Calculated properties

aqueous cleavage of the Si-O bond of SiF3-OSi(CH3)3 (a cluster model of a silylated oxide or low-k film) by HF with H3O⁺, 3 further explicit waters, etchant at 1 mol/L, its parts already together, associative path; LC-ωPBE-D3(BJ)/SMD//B3LYP-D4 (remark: this method missed its lab check); ΔG of the reactant complex vs. separated reactants (25 °C): 37.7 kJ/mol; activation free energy ΔG‡ from the isolated reactants to TS1 at 25 °C (H transfer with formation of the Si-F bond): 59.5 kJ/mol; free energy of intermediate 1 (adduct) at 25 °C with respect to the separated reactants: 37.4 kJ/mol; TS2 free energy referenced to the free reactants (H-transfer step, T = 25 °C): 37.5 kJ/mol; free energy of intermediate 2 (an adduct) with respect to the isolated reactants at 25 °C: 27.9 kJ/mol; Gibbs free energy of TS3 (Si-O bond formation) relative to the separated reactants at 25 °C: 36.0 kJ/mol
CoSi2 [Fm-3m], dissolved Pt, rich limits set by the pure elements or spontaneous vacancies, ignoring other compounds; PBEsol on r2SCAN geometries (remark: not checked against measurements); activation energy for interstitial diffusion at equilibrium under Co-rich conditions, referenced to the most stable site: 3.13 eV; activation energy for interstitial diffusion at equilibrium under Si-rich conditions, referenced to the most stable site: 4.12 eV
the reaction Al(N(CH3)2)3Cl* → Al(N(CH3)2)2Cl* + N(CH3)2* on Al-terminated Al3Ta(110); r2SCAN+rVV10//rev-vdW-DF2 (remark: the same calculation in rev-vdW-DF2 missed its lab check; the barrier may be too low, as DFT didn't follow the whole path); E_TS − E_IS, with the adsorbed reactant as initial state: 0.31 eV
reaction Ti(CH3)2Cp2* → Ti(CH2)(CH3)Cp2* + H* on Si-terminated C54-TiSi2(111); harmonic transition-state theory on optB88-vdW//rev-vdW-DF2 (remark: the same calculation in rev-vdW-DF2 missed its lab check on barriers); base-10 logarithm of the forward reaction rate constant in s⁻¹ at 200 °C: 6.3; base-10 logarithm of the forward reaction rate constant in s⁻¹ at 300 °C: 7.3; base-10 logarithm of the forward reaction rate constant in s⁻¹ at 400 °C: 8.0; lg(k_rev/s⁻¹) at 300 °C, site-normalised, unit coverages: 3.6; log10 of the reactive sticking coefficient at 300 °C: -3.3
amorphous SiO2 with 4.1 OH per 100 Å² of surface, reaction Ru(tmm)(CO)3 → Ru(tmm)(CO)2* + CO (Ru(tmm)(CO)3 = tricarbonyl(trimethylenemethane)ruthenium) at a full inhibitor layer of (3-aminopropyl)triethoxysilane (bound by APTES + H* → SiC7H18NO2* + C2H6O; 1.4 per nm²), 1.45 nm² cell, gas at 10 Pa; transition-state theory on rev-vdW-DF2//r2SCAN+rVV10 (remark: not checked against measurements; from a constrained structure, not a true saddle; one patch of a glass that a learned potential made; the slab has a lower form; with estimated vibrations); log10(k/s⁻¹) from the adsorbed state at 250 °C: -9.8
aqueous Ge-O scission with HCl as the etching species (Ge(OH)3-OSiH3 cluster for SiGe oxide), 3 further explicit waters, etchant at 1 mol/L, its parts already together, associative path; LC-ωPBE-D3(BJ)/SMD//B3LYP-D4 (remark: this method missed its lab check); product-complex free energy at 25 °C, referenced to the free reactants: 16.5 kJ/mol
gaseous Ir(CO)(NO), name: carbonyl(nitrosyl)iridium; ωB97M-V//ωB97X-D3(BJ) (remark: not checked against measurements; the double hybrid and the other functionals disagree); VIE: 8.73 eV
h-BN-like GaN with 41.7% Gd substitution on the cation sublattice, layers constrained to be planar, stress-free, one quasi-random Ga28Gd20N48 cell; HSE06 on r2SCAN+rVV10 geometries (remark: not checked against measurements); energy referenced to the wurtzite polymorph: 200.0 meV per formula unit
interstitial O in a-InGaZnO4 at a reduced density of 5.24 g/cm³, at a site where it rests at charge 0 as a peroxide ion, with O bonded to In at 2.14 Å, In at 2.15 Å, and O bonded to Zn at 2.04 Å, In at 2.28 Å; HSE06 (relaxed in HSE06) (remark: a learned potential made the glass; not checked against measurements, and a related check on crystals missed; one site in one model); transition level ε(0/−1) measured down from the CBM: 0.84 eV; transition level ε(0/−1) measured from the VBM: 1.66 eV
[VF(H2O)5]⁺(aq), octahedral, quartet; B3LYP-D4/C-PCM with 12 explicit outer waters; av. V–F bond distance: 2.095 Å; mean V–O(aqua) distance: 2.182 Å; number of hydrogen bonds donated to outer-sphere water molecules: 10; no. of H-bonds accepted from outer H₂O: 7
amorphous InGaZnO_x (In/Ga/Zn molar ratio 2/1/1), 10 non-hydroxyl O atoms (those within 4 Å of the defect) at interstitial H (charge -1; as a hydroxyl; nearest metals Zn at 2.5 Å, Ga at 2.8 Å, In at 2.8 Å, In at 3.0 Å and In at 3.0 Å); r²SCAN (remark: not checked against measurements; a learned potential made the glass; it may ionize in a larger cell; metals trap two of the electrons, and in HSE06 such forms are almost never as stable as charge +1; without the cell's charged background, about 0.2 eV higher per unit of positive charge); average initial-state O 1s BE shift vs. the same atoms in the defect-free cell: -0.13 eV
dissociation of adsorbed Pt(CO) into adsorbed Pt and CO on the Si-terminated (011) surface of PtSi (lattice parameters b < a < c); harmonic transition-state theory on optB88-vdW//rev-vdW-DF2 (remark: the same calculation in rev-vdW-DF2 missed its lab check on barriers); base-10 logarithm of the forward reaction rate constant in s⁻¹ at 200 °C: -3.3; base-10 logarithm of the forward reaction rate constant in s⁻¹ at 300 °C: -0.5; base-10 logarithm of the forward reaction rate constant in s⁻¹ at 400 °C: 1.4; lg(k_rev/s⁻¹) at 300 °C, site-normalised, unit coverages: 11.6
gaseous Si(NH3)⁻, quartet, in loosely held pieces, anion of: amminesilicon; ωB97X-D3(BJ); vibrational zero-point energy: 0.965 eV; lowest normal-mode frequency (harmonic): 94 cm-1; highest harmonic frequency: 3600 cm-1
amorphous HfO2 with 6.7 OH per 100 Å² of surface, hexamethyldisilazane adsorbed, 1.19 nm² cell; r2SCAN+rVV10 (remark: not checked against measurements; one patch of a glass that a learned potential made); energy change on adsorption of the intact molecule (negative if bound): -1.11 eV
cubic diamond (C), vacancy–H complex (Va_C–H_i), charge 0, spin 3/2, about C3v symmetry, nucleus: C with 1 H at 1.12 Å and 3 C at 1.52 Å, 2.73 Å from the atom with the most spin; HSE (remark: a state with opposed spins is lower; not HSE06's ground state); carbon-13 contact hyperfine coupling: 30.5 MHz; dipolar ¹³C hyperfine coupling constant T (A∥ = a_iso + 2T): 6.54 MHz; N↑ − N↓ in the atom's Voronoi cell: 0.113 electrons; s contribution to the site's PAW-sphere spin magnetisation: 0.015 electrons; atomic p spin population ρ_p (PAW sphere): 0.099 electrons
O_i at the Σ17 (1 -5 5)/(-7 -1 1) asymmetric GB of bcc Mo, 61.9° misorientation, site ranked 2 of 60 from the most stable by a learned potential, 0.71 solute atoms per nm²; LAK + Landauer transport (remark: the same calculation in r2SCAN missed its lab check on pure metals' clean boundaries); excess specific resistance relative to the clean boundary: 0.055 fΩ m²; area-specific resistance: 1.08 fΩ m²; average probability that an electron coming from the (1 -5 5) grain is reflected: 54.4 %; average probability that an electron coming from the (-7 -1 1) grain is reflected: 57.0 %; G/A (Landauer): 0.5159 ×10¹⁵ S/m²
Si(100)-(2×1), with one H on each dimer atom, band of the bend of SiH bonded to three Si (2 modes per cell) at the reacting site before the step Si-H* + SiMe3(NMe2) → Si-SiMe3* + HNMe2, 1.2 nm² cell; r2SCAN+rVV10; ω_harm (intensity-weighted mean): 619 cm-1; harmonic frequency with H replaced by D: 458 cm-1
tetragonal BaTiO3 [P4mm], Mg on Ti's site; DD-RSH-CAM (remark: the perfect host is probably unstable at 0 K); shortest Mg–O bond length, q = +1: 1.92 Å; Mg off-site displacement, q = +1: 0.54 Å; shortest Mg–O bond length, q = -1: 2.09 Å; Mg off-site displacement, q = -1: 0.21 Å; shortest Mg–O bond length, q = -2: 2.10 Å; Mg off-site displacement, q = -2: 0.06 Å
H interstitial in an amorphous In-Ga mixed oxide (In:Ga = 2:1 by moles of metal), 180-atom sample no. 8, Fermi level at the conduction band minimum, against ½H2; DD-PBE0 (remark: a learned potential made the glass; not checked against measurements); minimum formation energy among the sites for charge +1: -1.00 eV; most-stable-site formation energy (charge -1, only hydridic H counted at -1): 0.85 eV
amorphous Ga-Zn oxide (Ga:Zn = 5:1), Ga atom (neighbours O at 1.80, 1.84, 1.85 and 1.88 Å; nearest metal Ga at 3.09 Å; 4.49 Å from the defect) at an O vacancy holding one H (charge 0; as H on metal; the missing O was bonded to 3 Ga; nearest metals Ga at 1.7 Å, Ga at 1.9 Å, Ga at 2.1 Å, Ga at 3.4 Å and Ga at 3.5 Å); LAK on r2SCAN geometries (remark: not checked against measurements; a learned potential made the glass; it may ionize in a larger cell; the isotropic part lacks core polarization; this form is never the stable one in HSE06); ⁶⁹Ga Fermi-contact hyperfine constant: 204 MHz; ⁶⁹Ga hyperfine tensor principal component with the smallest absolute value: 198 MHz; principal value of A(⁶⁹Ga) with the second-largest magnitude: 199 MHz; ⁶⁹Ga hyperfine principal value (largest in magnitude): 215 MHz
surface step CH2C(CH)CH2O* + O* → CH2C(C)CH2O* + OH* on the (10-15) face of ruthenium; harmonic transition-state theory on rev-vdW-DF2 (remark: this method missed its lab check on barriers); log10 of the site-normalized forward rate constant in s⁻¹ at unit coverages, 200 °C: 1.5; log10 of the site-normalized forward rate constant in s⁻¹ at unit coverages, 300 °C: 3.5; log10 of the site-normalized forward rate constant in s⁻¹ at unit coverages, 400 °C: 4.9; lg(k_rev/s⁻¹) at 300 °C, site-normalised, unit coverages: 0.2
Zr3Ga5 [Cmcm], r2SCAN structure, axes b < a < c; LAK; ρλ along the a axis at constant λ: 24.8 ×10⁻¹⁶ Ω m²; b-axis ρ₀λ figure of merit in the constant-mean-free-path approximation: 24.9 ×10⁻¹⁶ Ω m²; ρλ along the c axis at constant λ: 19.9 ×10⁻¹⁶ Ω m²; constant-mean-free-path ρλ (harmonic mean over the three principal axes): 22.9 ×10⁻¹⁶ Ω m²
CuAl2 [I4/mcm], pair of Ti atoms, each substituting for Al,, θ phase structure, 96-site supercell, 2.92 Å apart, on lattice sites 2.85 Å apart, sharing 2 host neighbours; r²SCAN; V_rel(pair) − ΣV_rel(isolated defects): 0.0 Å³; greatest distance moved by a host atom: 0.12 Å; q_Bader(Ti): 1.11 e; closest Ti-Cu contact: 2.65 Å; displacement of Ti from the ideal lattice site: 0.09 Å
gaseous SbH2(OiPr)⁺, doublet, cation of: dihydrido(isopropoxo)antimony; ωB97X-D3(BJ) (remark: the ion is at best metastable); vibrational zero-point energy: 3.055 eV